DFT results

Within r²SCAN+rVV10, rhombohedral graphite (carbon) (R-3m) is found to have a reflectance at 589 nm of 27.30 %, a refractive index at 589 nm of 2.526, an extinction coefficient at 589 nm of 1.211, a refractive index at 193 nm of 0.837 and an extinction coefficient at 193 nm of 0.631. Experimentally, C (diamond, Fd-3m) has a refractive index of 2.4195 (at 589 nm). Within vdW-DF-C09, Pb2CPNIBr (Pm) (remark: doubtful: it includes the strain energy of another functional's geometry) is found to have an energy of formation of -0.4 eV/atom. Within r2SCAN, HgMnSSe (Cm) is found to have a net moment of 1.2 μB/atom. Within PBEsol, GdPt3Ge (P4mm) is found to have an energy of formation of -0.9 eV/atom. ordered Hf0.5Zr0.5CoZn (Amm2) was studied in PET-OMat-S (machine-learned potential), where its shear modulus (Hill average) equals 58.84 GPa, its Young's modulus (Hill average) equals 154.6 GPa, its Poisson's ratio (Hill average) equals 0.313, its longitudinal speed of sound in a polycrystal equals 4.802 km/s, its transverse speed of sound in a polycrystal equals 2.504 km/s and its elastic Debye temperature equals 336.1 K. V2Fe3Co (P63/mmc) was studied in MACE-MPA-0 (machine-learned potential), where its bulk modulus equals 137 GPa. SnF4 (C2/c) (at 1 GPa) was studied in HISS, where its mean electron mass equals 0.54 m_e. Within HSE06, LiLuS2 (R-3m) is found to have a volume of 19 Å³/atom. YFe3B4O12 (R32) (under 16 GPa) was studied in r2SCAN, where its net moment equals 0.8 μB/atom. Within WC, Pt2In (P63/mmc) is found to have a density of states within about 0.2 eV of the Fermi level of 0.313 states/eV per atom. Hg2Mg4S3Se3 (P3m1) was studied in TASK, where its hole mass (harmonic mean over directions) equals 0.501 m_e. In5AlP5Bi (P3m1) was studied in GFN1-xTB (tight binding), where its lowest optical phonon at the zone centre (negative if imaginary) equals 15.35 cm⁻¹.